{"formula": "Ba2Zn", "case": "(110) slab, about 12 Å thick, with Sr for the outermost Ba", "xc": "HSE12", "work function [eV]": 2.71}
{"formula": "(110) IrCo2Al surface", "sg": "P4/mmm, #123", "case": "3.7 Å film", "xc": "DFT-LDA", "work function [eV]": 4.80}
{"formula": "LaScPd2Ga2", "sg": "P-3m1", "case": "(10-10) surface, 7.7 Å film", "xc": "r2SCAN meta-GGA", "work function [eV]": 3.69}
{"formula": "Rh5Zn", "case": "(101) slab, about 10 Å thick ({331} on the underlying cubic axes), with Pt for the outermost Rh", "xc": "HSE12s", "work function [eV]": 4.89}